Simulation summary

MnPtFe4 (Cmmm) | PBEsol | net magnetic moment μ 2.2 μ_B/atom
ordered CuIn0.5Ga0.5SeTe (C2) | HSE06 | calculated direct gap Eg,dir 0.933 eV
ordered In0.25Ga0.75P0.5As0.5 (R3m), at 8 GPa | r2SCAN | stiffness matrix element C33 203.0 GPa | stiffness matrix element C44 37.94 GPa | ν_VRH 0.314 | polycrystalline longitudinal elastic wave velocity vl 5.623 km s⁻¹ | polycrystalline transverse sound velocity 2.931 km s⁻¹ | θD from elastic constants 354.5 K
C12H12Br4CuN2 (P-1), +1.6% biaxial strain in the (100) plane | r2SCAN+D3(BJ) (remark: doubtful: a missing or small moment may come from starting with too little spin, or none) | electronic density of states near the Fermi level (within about 0.4 eV) 0.086 states/eV per atom
NpAsS (P4/nmm) | WC | net magnetic moment μ 1.2 μ_B/atom
NiVLa2O6 (R-3), +1% biaxial strain in the (0001) plane, other dimensions held | r2SCAN (remark: not the ground state) | net magnetic moment μ 0.3 μ_B/atom
Zn2SnCdTe4 (I-4), +1.5% biaxial strain in the (001) plane | HSE06 | V/N 35 Å³/atom
MgCu2SiSe4 (Pmn21), +1% uniaxial strain along [010] | HSE06 | longest Se bond length in the first coordination shell 2.612 Å
Ga5NiLu (P4/mmm) | SevenNet-0 (machine-learned potential) (remark: without LO-TO splitting) | highest-frequency Γ mode without LO–TO splitting 230 cm^-1
KNiGaF6 (P312) | SCAN0 | net magnetic moment μ 0.2 μ_B/atom
MgTe2O5 (C2/c) | WC (remark: doubtful: it includes the strain energy of another functional's geometry) | formation enthalpy -1.5 eV/atom
AlAu6 (R-3), at 5 GPa | r2SCAN (remark: doubtful) | refractive index at a wavelength of 589 nm 0.959
ordered ScHf0.5Zr1.5Al3 (P1) | r2SCAN | electronic density of states near the Fermi level (within about 0.4 eV) 0.701 states/eV per atom | energy measured from that of the Imm2 ordering with an unlike-pair fraction of 33% -3.482 meV per atom
VWMoPd (I4mm) | r2SCAN | formation enthalpy 0.0 eV/atom
ordered Ba0.5Sr0.5PtPb3 (Amm2) | r2SCAN | ρ 10.39 g/cm^3 | ⟨dNN⟩ 2.926 Å | lattice constant a 7.165 Å | cell parameter along the b axis 7.200 Å | c 11.51 Å | mean distance between the Pb site and its first-shell neighbors 2.763 Å
MoTi2Ge2Si4 (C222) | r2SCAN-L (remark: doubtful: it includes the strain energy of another functional's geometry) | formation enthalpy -0.3 eV/atom